First-principles data

Formula & Space group & System & Method & Remark & Surface energy per unit area [J/m^2] \\
\hline
monoclinic B1 N1 Zr4(2 0 1) surface & C2/m & - & DFT (r2SCAN) & - & 1.90 \\
tetragonal Ba1 Cu2 Si2(1 1 2) surface & I4/mmm & - & DFT (r2SCAN) & - & 0.69 \\
orthorhombic La2 Ni1 P1(1 0 1) surface & Cmcm & without spin polarization & DFT (LDA) & - & 0.87 \\
monoclinic Li2 N9 Sc3 Zr5(0 1 0) surface & Pm & - & DFT (r2SCAN) & - & 1.31 \\
monoclinic Cd1 Cu2 S3 Si1 Te1(0 0 1) surface & Cm & - & DFT (r2SCAN) & may be polar & 0.83 \\
tetragonal Cd1 Ge1 In2 N4(0 0 1) surface & I$\bar{4}$2m & - & r2SCAN+rVV10 & may be polar & 1.68 \\
monoclinic Nb4 O24 Sn7(0 0 1) surface & P2/m & - & DFT (r2SCAN) & - & 1.35 \\
orthorhombic Cs1 Hf1 N4 Re1(1 0 0) surface & Pna2$_{1}$ & - & r2SCAN+rVV10 & - & 0.50 \\
orthorhombic I3 Mg1 Tl1(0 1 1) surface & Pnma & - & DFT (r2SCAN) & - & 0.15 \\
triclinic Cu1 Gd3 O6(1 1 0) surface & P$\bar{1}$ & - & DFT (r2SCAN) & - & 1.07 \\
rhombohedral F3 Rh1(11$\bar{2}$0) surface & R$\bar{3}$c & - & DFT (r2SCAN) & - & 1.35 \\
hexagonal Au2 Cu1 Zr6(11$\bar{2}$0) surface & P$\bar{6}$2m & - & DFT (r2SCAN) & - & 1.59 \\
ScNi3Cu2 & R3m & (10-17) surface, no spin & DFT (r2SCAN) & - & 2.12 \\
Pb15PtS32 & I4 & (100) surface & DFT (r2SCAN) & - & 0.38 \\
orthorhombic Co5 Fe3(2 2 1) surface & Cmmm & - & DFT (r2SCAN) & - & 2.55 \\
tetragonal Ga8 Li7 Te16 Tl1(1 1 2) surface & P$\bar{4}$ & - & DFT (r2SCAN) & - & 0.28 \\